First-principles data

## Ta2Se in P4/nmm, #129, hafnium at the tantalum position (8-fold site), sublattice concentration 1/16
r2SCAN+D3(BJ) results
lattice parameter a: 3.377 Å
unit cell dimension c: 9.908 Å
average distance from the dopant site to its 8 nearest neighbors: 2.818 Å
relative change in mean atomic volume: 0.573 %

## ordered GaP0.4As0.6 in Imm2, #44
LDA results
effective mass of electrons: 0.05 m₀

## Y2Sc3N5 in Immm, (010) surface, 7.0 Å film
MACE-MPA-0 (machine-learned potential) results
surface energy γ: 1.19 J/m2

## orthorhombic RuB2, neutral vacant ruthenium site, 24-atom cell, B-rich growth conditions
LAK results
remark: doubtful: it includes the strain energy of another functional's geometry
formation energy: 3.29 eV

## Ti2Nb2CoRu3 in Fmmm, #69
WC results
electronic density of states near the Fermi level (within about 0.4 eV): 0.755 states/eV per atom
spin polarization near the Fermi level: 14.19 %
maximum spin magnetic moment on a single atom: 1.397 μ_B

## TiTaS2(100) slab in Imm2, #44, thickness t = 9.8 Å
GGA-PBE results
electronic density of states near the Fermi level (within about 0.2 eV): 0.935 states/eV per atom

## ZrOs2(10-10) slab in P63/mmc, #194, thickness t = 9.0 Å
r²SCAN results
electronic density of states near the Fermi level (within about 0.2 eV): 1.063 states/eV per atom

## ordered MgS0.6Se0.4(010) slab in Cm, #8, thickness t = 6.1 Å
HSE results
electron affinity (EA): 2.82 eV